| formula | space group | case | method | result |
|---|---|---|---|---|
| tetragonal NbHfPb2O6 | P4/mmm | +2.4% biaxial strain in the (110) plane | PET-OMAD-S (machine-learned potential) | energy relative to the unstrained cell 16.16 meV/atom; mean in-plane stress, positive in tension 7.613 GPa |
| AgF | Pm-3m | -2% biaxial strain in the (001) plane | PET-OMat-S (machine-learned potential) | energy relative to the unstrained cell 3.973 meV/atom; mean in-plane stress, positive in tension -2.256 GPa |
| orthorhombic In2ScN3 | Cmc21 | -0.5% uniaxial strain along [001] | MACE-MPA-0 (machine-learned potential) | energy relative to the unstrained cell 0.148 meV/atom; uniaxial stress, positive in tension -0.604 GPa |
| tetragonal Ti2CaBaO6 | P4/mmm | +1.5% biaxial strain in the (001) plane, other dimensions held | DFT-PBEsol | energy relative to the unstrained cell 6.673 meV/atom; mean in-plane stress, positive in tension 6.120 GPa |
| tetragonal SnHf2SiO8 | I-4m2 | -4.5% biaxial strain in the (110) plane | PET-OMAD-S (machine-learned potential) | energy relative to the unstrained cell 47.08 meV/atom; mean in-plane stress, positive in tension -14.64 GPa |
| orthorhombic NbTaN2 | Pmm2 | +1% biaxial strain in the (001) plane | DFT-PBE | energy relative to the unstrained cell 4.872 meV/atom; mean in-plane stress, positive in tension 7.109 GPa |
| triclinic Na2H4NiSe2O10 | P-1 | +2% biaxial strain in the (100) plane, other dimensions held | MACE-MPA-0 (machine-learned potential) | energy relative to the unstrained cell 2.888 meV/atom; mean in-plane stress, positive in tension 1.923 GPa |
| tetragonal TaAlSr2O6 | P4/mmm | +1% uniaxial strain along [100], other dimensions held | DFT-PBEsol | energy relative to the unstrained cell 1.195 meV/atom; uniaxial stress, positive in tension 3.628 GPa |
| tetragonal Co3Pt3Fe2 | P4mm | +2.4% biaxial strain in the (001) plane | MACE-MPA-0 (machine-learned potential) | energy relative to the unstrained cell 9.610 meV/atom; mean in-plane stress, positive in tension 4.112 GPa |
| orthorhombic TiCrCN | Pmmm | +1.5% shear strain between [010] and [001] | MACE-MPA-0 (machine-learned potential) | energy relative to the unstrained cell 0.635 meV/atom; shear stress 1.512 GPa |
| wurtzite InAs | - | +1.5% shear strain between [1-100] and [11-20] | DFT-PBEsol | energy relative to the unstrained cell 0.642 meV/atom; shear stress 0.365 GPa |
| rutile SnO2 | - | -0.75% uniaxial strain along [001] | CHGNet 0.3.0+D3(BJ) (machine-learned potential) | energy relative to the unstrained cell 0.492 meV/atom; uniaxial stress, positive in tension -1.811 GPa |
| orthorhombic Al3InP2As2 | Pmm2 | +3% biaxial strain in the (010) plane, other dimensions held | MACE-MPA-0 (machine-learned potential) | energy relative to the unstrained cell 23.26 meV/atom; mean in-plane stress, positive in tension 4.982 GPa |
| orthorhombic GeSi2O6 | C222 | +0.75% biaxial strain in the (001) plane | rigid-ion Morse (force field) | energy relative to the unstrained cell 0.682 meV/atom; mean in-plane stress, positive in tension 0.973 GPa |
| monoclinic Si8C7Ge | Pm | +1.5% uniaxial strain along [010], other dimensions held | PET-OMAD-S (machine-learned potential) | energy relative to the unstrained cell 2.899 meV/atom; uniaxial stress, positive in tension 5.365 GPa |
| hexagonal VCu2MgO4 | P-6m2 | -1.5% biaxial strain in the (0001) plane, other dimensions held | PET-OMAD-S (machine-learned potential) | energy relative to the unstrained cell 5.852 meV/atom; mean in-plane stress, positive in tension -5.969 GPa |